a single Ti adatom on Ti(0001) under 3% of biaxial compression by transition-state theory on RPBE (remark: not checked against measurements; the clean slab's structure differs between functionals; the prefactor is assumed, and may be tenfold off) -> rate constant k$_{hop}$(25 °C) per path, easiest direction 4.4e+10 s⁻¹, rate constant k$_{hop}$(100 °C) per path, easiest direction 1.5e+11 s⁻¹
a single W adatom on Ir(111) under 1.5% of biaxial compression by transition-state theory on RPBE with r2SCAN+rVV10's prefactor (remark: not checked against measurements) -> rate constant k$_{hop}$(25 °C) per path, easiest direction 80 s⁻¹, rate constant k$_{hop}$(100 °C) per path, easiest direction 11000 s⁻¹, rate constant k$_{hop}$(250 °C) per path, easiest direction 2.8e+06 s⁻¹, rate constant k$_{hop}$(400 °C) per path, easiest direction 6.2e+07 s⁻¹
lead adatom on ruthenium (0001) by transition-state theory on PBEsol with r2SCAN+rVV10's prefactor (remark: the same calculation in r2SCAN+rVV10 missed its lab check on barriers; only a scale, as the barrier is under 3 kT) -> rate constant k$_{hop}$(25 °C) per path, easiest direction 1.1e+11 s⁻¹, rate constant k$_{hop}$(100 °C) per path, easiest direction 1.6e+11 s⁻¹, rate constant k$_{hop}$(250 °C) per path, easiest direction 2.5e+11 s⁻¹, rate constant k$_{hop}$(400 °C) per path, easiest direction 3.2e+11 s⁻¹
a single Pt adatom on Cu(100) under 3% of biaxial compression by transition-state theory on PBEsol with r2SCAN+rVV10's prefactor (remark: not checked against measurements) -> rate constant k$_{hop}$(25 °C) per path, easiest direction 0.0010 s⁻¹, rate constant k$_{hop}$(100 °C) per path, easiest direction 1.3 s⁻¹, rate constant k$_{hop}$(250 °C) per path, easiest direction 4300 s⁻¹, rate constant k$_{hop}$(400 °C) per path, easiest direction 380000 s⁻¹
a single Mo adatom on monolayer 1T-ZrS2 by transition-state theory on r2SCAN+rVV10 (remark: this method missed its lab check on barriers; assumes that the spin changes freely along the path) -> rate constant k$_{hop}$(25 °C) per path, easiest direction 2.3e-13 s⁻¹, rate constant k$_{hop}$(100 °C) per path, easiest direction 2.9e-08 s⁻¹, rate constant k$_{hop}$(250 °C) per path, easiest direction 0.020 s⁻¹, rate constant k$_{hop}$(400 °C) per path, easiest direction 33 s⁻¹
a single Mo adatom on Al(111) with Ti in a quarter of its top layer by transition-state theory on r2SCAN+rVV10 (remark: not checked against measurements; the added element's arrangement is assumed) -> rate constant k$_{hop}$(25 °C) per path, easiest direction 1.2e+06 s⁻¹, rate constant k$_{hop}$(100 °C) per path, easiest direction 2.4e+07 s⁻¹, rate constant k$_{hop}$(250 °C) per path, easiest direction 7.4e+08 s⁻¹, rate constant k$_{hop}$(400 °C) per path, easiest direction 4.9e+09 s⁻¹
a single Na adatom on monolayer MoSe2 by transition-state theory on rev-vdW-DF2 with r2SCAN+rVV10's prefactor (remark: the same calculation in r2SCAN+rVV10 missed its lab check on barriers; only a scale, as the barrier is under 3 kT) -> rate constant k$_{hop}$(25 °C) per path, easiest direction 2.3e+11 s⁻¹, rate constant k$_{hop}$(100 °C) per path, easiest direction 3.8e+11 s⁻¹, rate constant k$_{hop}$(250 °C) per path, easiest direction 6.6e+11 s⁻¹, rate constant k$_{hop}$(400 °C) per path, easiest direction 8.9e+11 s⁻¹
isolated Ta adatom on the bare TaC(100) surface by transition-state theory on rev-vdW-DF2 with r2SCAN+rVV10's prefactor (remark: the same calculation in r2SCAN+rVV10 missed its lab check on barriers) -> rate constant k$_{hop}$(25 °C) per path, easiest direction 2.8e+07 s⁻¹, rate constant k$_{hop}$(100 °C) per path, easiest direction 3.1e+08 s⁻¹, rate constant k$_{hop}$(250 °C) per path, easiest direction 4.8e+09 s⁻¹, rate constant k$_{hop}$(400 °C) per path, easiest direction 2.2e+10 s⁻¹
one Ir atom adsorbed on the Pt(111) slab with an applied equibiaxial tensile strain of 1.5% by transition-state theory on r2SCAN+rVV10 with PBEsol's prefactor (remark: not checked against measurements; functionals disagree on its spin; the slab's magnetism may be an artefact) -> rate constant k$_{hop}$(25 °C) per path, easiest direction 4500 s⁻¹, rate constant k$_{hop}$(100 °C) per path, easiest direction 280000 s⁻¹, rate constant k$_{hop}$(250 °C) per path, easiest direction 3e+07 s⁻¹, rate constant k$_{hop}$(400 °C) per path, easiest direction 4e+08 s⁻¹
a single W adatom on Ag(111) under 3% of biaxial tension by transition-state theory on r2SCAN+rVV10 (remark: not checked against measurements; only a scale, as the barrier is under 3 kT) -> rate constant k$_{hop}$(25 °C) per path, easiest direction 3.6e+11 s⁻¹, rate constant k$_{hop}$(100 °C) per path, easiest direction 4.5e+11 s⁻¹, rate constant k$_{hop}$(250 °C) per path, easiest direction 5.8e+11 s⁻¹, rate constant k$_{hop}$(400 °C) per path, easiest direction 6.7e+11 s⁻¹
a single F adatom on W(211) by transition-state theory on r2SCAN+rVV10 with PBEsol's prefactor (remark: this method missed its lab check on barriers; the program warned about an electronic state; the slab's magnetism may be an artefact) -> rate constant k$_{hop}$(25 °C) per path, easiest direction 6e+06 s⁻¹, rate constant k$_{hop}$(100 °C) per path, easiest direction 9.9e+07 s⁻¹, rate constant k$_{hop}$(250 °C) per path, easiest direction 2.4e+09 s⁻¹, rate constant k$_{hop}$(400 °C) per path, easiest direction 1.4e+10 s⁻¹
niobium adatom on rhodium (111) by transition-state theory on r2SCAN+rVV10 with PBEsol's prefactor (remark: this method missed its lab check on barriers; the slab's magnetism may be an artefact) -> rate constant k$_{hop}$(25 °C) per path, easiest direction 800000 s⁻¹, rate constant k$_{hop}$(100 °C) per path, easiest direction 1.7e+07 s⁻¹, rate constant k$_{hop}$(250 °C) per path, easiest direction 5.2e+08 s⁻¹, rate constant k$_{hop}$(400 °C) per path, easiest direction 3.6e+09 s⁻¹
isolated Bi adatom on the bare MgO(100) surface by transition-state theory on r2SCAN+rVV10 (remark: this method missed its lab check on barriers; assumes that the spin changes freely along the path; the prefactor is assumed, and may be tenfold off; only a scale, as the barrier is under 3 kT) -> rate constant k$_{hop}$(100 °C) per path, easiest direction 6.7e+11 s⁻¹, rate constant k$_{hop}$(250 °C) per path, easiest direction 1.9e+12 s⁻¹, rate constant k$_{hop}$(400 °C) per path, easiest direction 3.6e+12 s⁻¹
Ni/Ta(110) (single adatom, 3% biaxial compression) by transition-state theory on RPBE with r2SCAN+rVV10's prefactor (remark: not checked against measurements) -> rate constant k$_{hop}$(25 °C) per path, easiest direction 61000 s⁻¹, rate constant k$_{hop}$(100 °C) per path, easiest direction 1.9e+06 s⁻¹, rate constant k$_{hop}$(250 °C) per path, easiest direction 1e+08 s⁻¹, rate constant k$_{hop}$(400 °C) per path, easiest direction 9e+08 s⁻¹
a single Na adatom on bare AlN(10-10) by transition-state theory on rev-vdW-DF2 with r2SCAN+rVV10's prefactor (remark: the same calculation in r2SCAN+rVV10 missed its lab check on barriers; only a scale, as the barrier is under 3 kT) -> rate constant k$_{hop}$(25 °C) per path, easiest direction 4.1e+11 s⁻¹, rate constant k$_{hop}$(100 °C) per path, easiest direction 5.8e+11 s⁻¹, rate constant k$_{hop}$(250 °C) per path, easiest direction 8.5e+11 s⁻¹, rate constant k$_{hop}$(400 °C) per path, easiest direction 1.1e+12 s⁻¹